Calculated properties

cubic NaCaCrH6 (space group F-43m, #216), neutral Cr vacancy (V_Cr), 36-atom supercell
functional: LDA
net spin magnetization integrated over the cell: 8 Bohr magnetons
largest on-site spin moment: 2.522 Bohr magnetons

(0001) trigonal In2Te surface (space group P-3m1, #164), film thickness 16.6 Å
functional: WC
remark: doubtful: it includes the strain energy of another functional's geometry
E_surf: 0.39 J/m2

trigonal LaAuAsH (space group P3m1, #156)
functional: HSE06
calculated electronic band gap: 0.83 eV

Pt10GeSi4 (space group C2/m), (100) surface, 10.2 Å film
functional: r2SCAN+SOC
work function φ: 5.34 eV

(11-20) trigonal RuCoPbO6 surface (space group P312, #149), film thickness 5.0 Å
functional: CHGNet 0.3.0 (machine-learned potential)
E_surf: 0.29 J/m2

Ca2Pd3Si (space group R-3m), neutral Ca-on-Pd antisite, 24-atom cell
functional: r2SCAN
DOS near EF (about ±0.4 eV): 0.388 states/eV per atom

tetragonal PtPd9Sn2 (space group P4/mmm, #123), Sb incorporated on the Sn sublattice (Sb_Sn), 1 out of 8
functional: PBEsol
energy of substitution: 0.43 eV

cubic perovskite BaNbO3
functional: optB88-vdW
remark: doubtful: the k-mesh, or the interpolation on it, may be too coarse
DOS near EF (about ±0.4 eV): 0.301 states/eV per atom

rhombohedral ScBiO3 (space group R-3, #148), neutral Bi-on-Sc antisite (Bi_Sc), 30-atom cell, μi = μi(pure element)
functional: r2SCAN
E_form: 6.72 eV

(101) tetragonal Cs2TeI4 surface (space group I4/mmm, #139), film thickness 6.4 Å
functional: HISS
VBM depth below vacuum: 5.91 eV

Pd2Au2Ag3 (space group C2/m), (001) surface, 12.5 Å film
functional: r2SCAN
average nearest-neighbour interatomic distance: 2.808 Å
z_max − z_min of the slab's atomic positions: 11.51 Å
separation of the closest pair of atoms: 2.766 Å

tetragonal HfTi5N6 (space group P4/mmm, #123), C incorporated on the N sublattice (C_N) (site 3 of 4), 1 out of 24
functional: r2SCAN
unit cell dimension a: 3.041 Å
length of lattice vector c: 12.90 Å
average of the 6 shortest interatomic distances from the doping site: 2.119 Å
relative change in mean atomic volume: 0.221 %

rhombohedral La3SeO3 (space group R-3, #148), neutral O vacancy (V_O), 28-atom cell, μi = μi(pure element)
functional: SevenNet-0 (machine-learned potential)
E_form: 6.62 eV

Sc2HfGe2 (space group P4/mbm), (100) surface, 10.7 Å film
functional: r2SCAN+SOC
DOS near EF (about ±0.2 eV): 1.119 states/eV per atom

(100) orthorhombic ordered In0.8Ga0.2P0.8Sb0.2 surface (space group Imm2, #44), film thickness 4.2 Å
functional: r2SCAN
VBM depth below vacuum: 4.75 eV

(100) monoclinic Fe2Ir surface (space group C2/m, #12), film thickness 8.3 Å
functional: BEEF-vdW
work function φ: 4.76 eV

anti-ThCr2Si2-type BiLa₂O₂, bismuth-site aluminum, 1 in 5
functional: r2SCAN
unit cell dimension a: 4.072 Å
length of lattice vector c: 14.27 Å
average of the 20 shortest interatomic distances from the doping site: 3.923 Å
relative change in mean atomic volume: -0.020 %

hexagonal MgCdZnSe3 (space group P63mc, #186)
functional: MACE-MPA-0 (machine-learned potential)
bulk modulus K: 46 GPa

orthorhombic Mg2PdO4 (space group Imma, #74), Ca incorporated on the Mg sublattice (Ca_Mg) (6-fold site), 1 out of 16
functional: r2SCAN
remark: doubtful
energy of substitution: 0.30 eV

trigonal AgAl5 (space group P-3m1, #164)
functional: EAM (force field)
bulk modulus K: 87 GPa

2H-ScCuO2 (space group P63/mmc, #194), Mn incorporated on the Cu sublattice (Mn_Cu), 1 out of 8
functional: r2SCAN
net spin magnetization integrated over the cell: 4 Bohr magnetons
largest on-site spin moment: 3.559 Bohr magnetons

MgLa3Al, (001)-oriented film, t_film ≈ 11 Å, surface ∥ parent {110}_tet
functional: OFR2
DOS near EF (about ±0.2 eV): 1.012 states/eV per atom

(11-20) hexagonal CsVCl3 surface (space group P63/mmc, #194), film thickness 10.8 Å
functional: r2SCAN
remark: not the ground state
CBM depth below vacuum: 2.59 eV

(001) monoclinic CoNi surface (space group C2/m, #12), film thickness 3.8 Å
functional: PBEsol
work function φ: 5.04 eV